First-principles data

InAg6Sb (I4/mmm) was studied in HISS, where its mean atomic volume equals 19.5 A^3/atom.

Within PBEsol, BiCs6SbS6 (R3m) (remark: doubtful) is found to have a mh* (harmonic average over directions) of 2.630 m_0.

Within r2SCAN, Sr2CPNIBr (Pm) (using the Ba2CPNIBr cell parameters) is found to have an electron effective mass m* of 0.54 m_0.

SnSi2O6 (C222) (P2 order with 67% unlike pairs) was studied in PBEsol, where its mean atomic volume equals 16.4 A^3/atom.